| Compound | Case | Method | Remark | Energetically favored charge state with E_F at the VBM of germanium [e] | Equilibrium defect charge for the Fermi level at E_C of Ge [e] |
|---|---|---|---|---|---|
| H interstitial near the Ge(001) interface with SiO2 | distance to interface 2 = 1.0 Å, in a-SiO2, CN(O) = 1 at q = +1, CN(O) = 1 at q = -1 | r2SCAN meta-GGA | one site in one model; shallow levels aren't counted; the H stays a proton, with its electrons on the stack's own atoms | 1 | 0.00 |